Simulation summary

[DFT (r2SCAN)] In in a void on the film side of the a-Ti0.50Si0.50/Si interface (sample 23, site 1, coordinated by 4 Ti and 5 Si): volume added by the dopant = 15.4 Å³, energy left once the dopant is taken out = 0.00034 eV, volume change left once the dopant is taken out, in size = 0.19 Å³
[DFT (r2SCAN)] substitutional B on Ge site 1 (1 Ti and 4 Ge neighbors) in layer 1 of the a-Ti0.50Ge0.50/Ge interface (sample 1): volume added by the dopant = -16.1 Å³, energy left once the dopant is taken out = 5e-05 eV, volume change left once the dopant is taken out, in size = 0.26 Å³